First-principles data

Bi at the Σ5 (001) twist boundary in face-centred cubic Cu, one solute atom per 0.64 nm²
functional: RPBE
remark: only its sign in r2SCAN was checked against measurements
Rice-Wang change in the work of separation per solute atom (negative if embrittling) (solute at its most stable site on either fracture surface): -1.41 eV

O in an interstitial site at the commensurate MoSi2(110)/TiN(111) interface, MoSi2 in its tetragonal form and TiN with N termination, one solute atom per 0.71 nm², matched at 4:9 surface cells, rotated by 0.1°, TiN strained by 0.9% and 0.6%
functional: r²SCAN
remark: this method missed its lab check; an idealized interface, with no sites tried inside the TiN; the fracture surfaces are metastable
Rice-Wang change in the work of separation per solute atom (negative if embrittling) (solute on the MoSi2 fracture surface): -2.04 eV
change in the work of separation per area (solute on the MoSi2 fracture surface): -0.46 J/m²

In at the Σ13 (431)[-111] STGB in bcc Mo, one solute atom per 1.01 nm²
functional: RPBE
remark: only its sign in r2SCAN was checked against measurements
Rice-Wang change in the work of separation per solute atom (negative if embrittling) (solute left where the cleavage finds it): -1.41 eV

Mn at the (21-31) twin boundary in hcp Ru, one solute atom per 0.93 nm²
functional: r²SCAN
remark: only its sign was checked against measurements; the host has moments that may be an artifact
Rice-Wang change in the work of separation per solute atom (negative if embrittling) (solute left where the cleavage finds it): -0.79 eV
change in the work of separation per area (solute left where the cleavage finds it): -0.14 J/m²

Ir dopant at the coincident-lattice interphase boundary between Cu(111) and body-centred cubic Ta(110), one solute atom per 0.78 nm², matched at 14:10 surface cells, rotated by 10.2°, Ta strained by 3.1% and -2.7%
functional: r²SCAN
remark: this method missed its lab check; an idealized interface, with no sites tried inside the Ta; the conductor would break within itself first
Rice-Wang change in the work of separation per solute atom (negative if embrittling) (solute on the Cu fracture surface): 1.33 eV
change in the work of separation per area (solute on the Cu fracture surface): 0.27 J/m²

Mo at the Ir(111)/3C-SiC(111) coincidence interface with Si-terminated SiC, one solute atom per 0.77 nm², matched at 4:3 surface cells, rotated by 30°, SiC strained by 1.9% and 1.9%
functional: GGA-PBEsol
remark: the same calculation in r2SCAN missed its lab check; an idealized interface, with no sites tried inside the SiC; the conductor would break within itself first; includes a transfer of charge that parted faces wouldn't have
Rice-Wang change in the work of separation per solute atom (negative if embrittling) (solute on the SiC fracture surface): 2.72 eV

niobium at the [1-10] tilt Σ11 (113) symmetric coincidence-site-lattice grain boundary in FCC Rh, one solute atom per 0.84 nm²
functional: r²SCAN
remark: only its sign was checked against measurements
Rice-Wang change in the work of separation per solute atom (negative if embrittling) (solute left where the cleavage finds it): -0.01 eV
change in the work of separation per area (solute left where the cleavage finds it): 0.00 J/m²

Br at the coincidence interface of Mo(001) with TiN(001), one solute atom per 0.79 nm², matched at 8:9 surface cells, rotated by 45°, TiN strained by -0.7% and -0.7%
functional: RPBE
remark: the same calculation in r2SCAN missed its lab check; an idealized interface, with no sites tried inside the TiN
Rice-Wang change in the work of separation per solute atom (negative if embrittling) (solute on the TiN fracture surface): -2.99 eV